Computed values

La4YCu5 in P4/mmm, (110) surface, 5.0 Å film; BLYP; density of states N(E) averaged over approximately EF ± 0.2 eV 1.507 states/eV per atom
Mo2Se5TeV, W_Mo center (next to 4 Se and 2 Te) in a sheet, substitution level 1/6; DFT-r2SCAN; calculated largest spacing between adjacent energy levels near the Fermi level 0.346 eV; calculated HOMO-LUMO energy gap ΔEHL 0.346 eV
CsK11Ga12H12 in C2/m, middle pair; r²SCAN+D4 (remark: doubtful: it includes the strain energy of another functional's geometry); defect pairing energy (negative when pairing is favourable) -0.019 eV
Mg3Sn2ZnO6 in Pm, neutral O vacancy (next to 4 Mg), 24-atom cell, from the pure elements; vdW-DF2 (remark: doubtful: it includes the strain energy of another functional's geometry); formation enthalpy 6.2 eV
rhombohedral IrKS2 in No. 160; DFT-r2SCAN; calculated Eg (direct) 1.606 eV
Hf4ZnN2S in P-6m2, neutral S vacancy, 32-atom cell, from the pure elements; DFT-PBEsol; formation enthalpy 3.8 eV
tetragonal GeLaTa in No. 129; r²SCAN+SOC (remark: doubtful: it includes the strain energy of another functional's geometry); ΔHf -0.6 eV/atom
orthorhombic Ca2Pb4S3Se3 in No. 47; r²SCAN-L; CBM effective mass 0.30 mₑ